- the reaction PtF6* + Si* → PtF5* + SiF* on Pt(111): harmonic transition-state theory on rev-vdW-DF2 (remark: this method missed its lab check on barriers; the saddle is only one stage's, and another may be higher; a lower minimum lies just before the saddle; DFT didn't follow the whole path) log10 of the forward rate constant in s⁻¹ (200 °C, per site at unit coverages) 13.0, log10 of the forward rate constant in s⁻¹ (300 °C, per site at unit coverages) 13.1, log10 of the forward rate constant in s⁻¹ (400 °C, per site at unit coverages) 13.1
- interstitial O near the interfaces of HfO2 on an interfacial SiO2 layer on Si(110), 1.6 Å into the amorphous HfO2 from interface 3, the second interface of SiO2 with HfO2, bonded to 2 Hf + 1 O at charge 0, bonded to 3 Hf at charge -2, Fermi level at the VBM of Si, against O2 molecules: r2SCAN (remark: one site in one model; its depth differs with its charge; not checked against measurements) formation energy (charge -1) 0.60 eV
- ordered Hf0.5Zr0.5O2 in Pc, #7, C–Mg complex (C_O–Mg_Hf), polar orthorhombic phase, Hf and Zr in alternate (001) planes, charge +1, spin 1/2, on the O site with 2 Hf and 1 Zr at a mean 2.11 Å, about C1 symmetry, nucleus: O with 1 Mg at 2.03 Å, 2 Zr at 2.15 to 2.17 Å and 1 Hf at 2.22 Å, 3.22 Å from the atom with the most spin: HSE06 (remark: this charge is never the stable one) principal ¹⁷O hyperfine value (smallest in size) -6.23 MHz, principal ¹⁷O hyperfine value (middle in size) -6.25 MHz, principal ¹⁷O hyperfine value (largest in size) -12.5 MHz, core-polarization part of the isotropic ¹⁷O hyperfine coupling 1.44 MHz
- fivefold-coordinated site on the α-AlF3 (01-12) surface, reaction Al(OH)3* → Al vacancy + Al(OH)3(g) at a top Al atom (originally bonded to 5 F), in-plane supercell area: 1.92 nm2: ωB97M-V//r2SCAN+rVV10 (remark: not checked against measurements) desorption energy of the etch product 6.19 eV